At the HSE06 level, Rh2TiGe [I4/mmm] shows a N(E) within ~0.4 eV of E_F of 0.195 states/eV per atom.

According to rev-vdW-DF2, a GaIn8Pt3(111) slab [Pm-3m] (3.7 Å thick) (remark: doubtful: it includes the strain energy of another functional's geometry) has an E_surf of 0.76 J m-2.

According to HSE06, a substitutional Se impurity at the Mg site in magnesium metasilicate post-perovskite [Cmcm] (8.33% Se-doped) has a theoretical max. energy gap near E_F of 3.538 eV and a theoretical E_gap (HOMO-LUMO) of 2.730 eV. When undoped MgSiO3 (enstatite, Pbca) is measured, the band gap is 8.8 eV (300 K, normal-incidence specular reflectance).

At the LDA level, a neutral missing Sr atom (12-fold site) in YSrO [P-1] (36 atoms per supercell) shows a N(E) within ~0.4 eV of E_F of 0.764 states/eV per atom.

At the PBEsol level, SnGe3C [Cm] shows an average volume per atom of 19.7 Å³ per atom.

At the SCAN+rVV10 level, a neutral Hf-on-Pt antisite defect in SnPtHf6 [Pm-3] (32 atoms per supercell) shows a N(E) within ~0.4 eV of E_F of 1.051 states/eV per atom.

According to LDA, a substitutional Pt impurity at the Sn site in 4H-tin disulfide (sublattice concentration 1/8) (remark: doubtful: it includes the strain energy of another functional's geometry) has a substitutional energy of -0.22 eV.

According to vdW-DF3-opt2, a MgCaSrAsSb(100) slab [Cmc2_1] (9.0 Å thick) (remark: doubtful: it includes the strain energy of another functional's geometry) has an E_surf of 0.93 J m-2.

At the HISS level, Bi substituting for S (next to 2 Co, 1 Cr and 1 Mg) in MgCoCrS4 [Imma] (1 in 16) shows a theoretical max. energy gap near E_F of 0.924 eV, a theoretical E_gap (HOMO-LUMO) of 0.924 eV, a total spin magnetic moment of the cell of 13 μ_B and a maximum site-projected spin moment of 3.175 μ_B.

At the r²SCAN level, an InPdBa(110) slab [P2_13] (10.1 Å thick) shows a ⟨d_NN⟩ of 2.807 Å, a height difference between the highest and lowest nuclei in the film of 8.880 Å and a shortest nearest-neighbor distance of 2.602 Å.

According to PBEsol, Al3AgNiPt [P3m1] (remark: without LO-TO splitting) has a top zone-centre optical mode of 366 cm⁻¹.

At the AM05 level, a substitutional In impurity at the Zr site in ZrRb2Cl4Br2 [C2/m] (sublattice concentration 1/4) (remark: doubtful: the moment doesn't fit the electron count, so bands are partly filled on this k-mesh) shows a total spin magnetic moment of the cell of 0.842 μ_B and a maximum site-projected spin moment of 0.137 μ_B.

At the HSE06+D3 level, a neutral missing Se atom (next to 3 Mo) in Mo3WS4Se4 [P-6m2] (36 atoms per supercell) shows a theoretical max. energy gap near E_F of 0.715 eV and a theoretical E_gap (HOMO-LUMO) of 0.715 eV.

According to HSE06, a substitutional Zn impurity at the Ge site (next to 1 Ge, 4 Hf and 4 Ta) in Ta3Hf2Ge4 [P2_1/c] (sublattice concentration 1/16) has a N(E) within ~0.4 eV of E_F of 0.243 states/eV per atom.

According to r²SCAN, NiTaTi2 [P4/mmm] has a N(E) within ~0.4 eV of E_F of 0.919 states/eV per atom.

According to optPBE-vdW, an InZn2Y8(110) slab [C2/m] (14.4 Å thick) has a N(E) within ~0.2 eV of E_F of 1.189 states/eV per atom.